Compound	Case	Functional	Remark	net Rh atom uptake per ALD cycle at 300 °C [atoms/nm²]	net Rh atom uptake per ALD cycle at 400 °C [atoms/nm²]
MeCpRh(CHD)/O3 thermal ALD of Rh on Rh(111)	doses: 10 Pa for 2 s then 100 Pa for 10 s, with 5 s purges, chd: 1,3-cyclohexadiene	a mean-field microkinetic model on r²SCAN+rVV10//rev-vdW-DF2 (worse than guessing on published processes)	this model missed its lab check; the model has no sink for the precursor's carbon, so any that stays limits growth; the slab's lower magnetic state isn't used; self-limited growth	3.3	2.5